When manganese metavanadate (MnV2O6) (C2/m) is calculated with DFT-PBEsol, the largest spin moment on one atom is 3.640 μB.

We ran MACE-MPA-0 (machine-learned potential) on ordered Ga1.5In0.5O3 (P1) and found that its volume is 12 Å³/atom.

When a nickel atom occupying a zinc lattice site in MgCdZnO3 (Cm) (1/6 substitution) is calculated with DFT-PBEsol, the lattice constant a is 11.08 Å, the lattice constant b is 3.350 Å, the lattice constant c is 4.669 Å, the mean distance from the doped site to its 4 nearest neighbours is 1.946 Å and the change in volume per atom is -0.261 %.

We ran RPBE on a neutral oxygen vacancy (6-fold site) in potassium niobate (KNbO3) (Pm) (supercell of 30 atoms) (remark: doubtful) and found that its net spin moment of the cell is 0.107 μB and its largest spin moment on one atom is 0.032 μB.

We ran DFT (LDA) on Cu2Au7Zn3 (P-62m) and found that its formation energy is -0.1 eV/atom.

We ran SevenNet-0 (machine-learned potential) on Cs2Pb2I3ClBr2 (Fmmm) and found that its shear modulus (Hill average) is 6.02 GPa, its Young's modulus (Hill average) is 16.33 GPa and its highest zone-centre vibration of the computed cell is 169.5 cm⁻¹.

We ran MACE-MPA-0 (machine-learned potential) on ordered InP0.5Sb0.5(11-20) surface (R-3m) (3.9 Å thick film) and found that its surface energy is 0.3 J/m2.

We ran PET-OMat-S (machine-learned potential) on AgCdAsS3 (Cc) and found that its volume is 24 Å³/atom.

We ran TPSS on a neutral nitrogen vacancy (site 5 of 6) in Sn2Ge3SiN8 (Cm) (28-atom cell, μi = μi(pure element)) (remark: doubtful: it includes the strain energy of another functional's geometry) and found that its formation energy is 1.7 eV.

When a neutral Sn vacancy in cubic BaSnO3 (Pm-3m) (40-atom cell, from the pure elements) is calculated with DFT-PBEsol, the formation energy is 10.6 eV.

We ran TPSS on hexagonal cesium cadmium bromide(10-10) surface (20.5 Å thick film) (remark: doubtful: it includes the strain energy of another functional's geometry) and found that its surface energy is 0.0 J/m2.

We ran DFT-PBE on a tantalum atom occupying a vanadium lattice site in VNiSi (F-43m) (1/8 substitution) and found that its net spin moment of the cell is 7.295 μB and its largest spin moment on one atom is 1.199 μB.

We ran PET-MAD-S 1.6 (machine-learned potential) on ordered ZnS0.8Se0.2(100) surface (Imm2) (7.7 Å thick film) and found that its surface energy is 0.5 J/m2.

When a neutral silicon vacancy (next to 4 Si) in ordered Si0.5Ge0.25Sn0.25 (P-6m2) (32-atom cell, μi = μi(pure element)) is calculated with DFT-PBE (remark: doubtful: it includes the strain energy of another functional's geometry), the formation energy is 2.6 eV.

We ran DFT-r2SCAN on a neutral selenium vacancy (4-fold site) in lacunar spinel GaTa4Se8 (supercell of 26 atoms) (remark: doubtful) and found that its density of states within about 0.4 eV of the Fermi level is 0.311 states/eV per atom.

We ran DFT-PBE on Zn substituting for Ca in Lu2CaS4 (I41/amd) (1 in 4) and found that its substitution energy is 2.8 eV.

When a sheet of Al4In2Te3Se3 is calculated with DFT-r2SCAN, the mean distance to the nearest neighbour is 2.547 Å, the height between the outermost atoms is 5.345 Å, the lattice constant a is 4.001 Å, the lattice constant b is 20.84 Å, the mean distance from In to its 4 nearest neighbours is 2.723 Å and the mean distance from Al to its 4 nearest neighbours is 2.590 Å.

We ran DFT-PBEsol on ordered Cd0.5Zn0.5O(11-20) surface (P3m1) (8.4 Å thick film) and found that its electron affinity is 5.0 eV.

We ran DFT-r2SCAN on titanium orthosilicate (TiSiO4) (C2) (remark: doubtful: it includes the strain energy of another functional's geometry) and found that its formation energy is -3.1 eV/atom.

When ordered W0.5Mo0.5O2 (Cm) is calculated with PBE+D3(BJ), the mean spacing of the layers is 4.980 Å.

We ran DFT-PBEsol on a (010) slab of nickel monosilicide (NiSi) (Pmmn) (13.1 Å thick film) and found that its density of states within about 0.2 eV of the Fermi level is 0.320 states/eV per atom.

We ran PET-MAD-S 1.6 (machine-learned potential) on AlBSb2(11-20) surface (R3m) (6.0 Å thick film) and found that its surface energy is 0.5 J/m2.

When Zr2TiC3(001) surface (Immm) (14.6 Å thick film) is calculated with DFT-PBE, the mean distance to the nearest neighbour is 2.226 Å, the distance between the film's outermost nuclei is 12.75 Å and the shortest distance between two atoms is 2.154 Å.

We ran DFT-PBEsol on rocksalt magnesium selenide(110) surface (Fm-3m) (7.8 Å thick film) (remark: doubtful: it includes the strain energy of another functional's geometry) and found that its surface energy is 0.9 J/m2.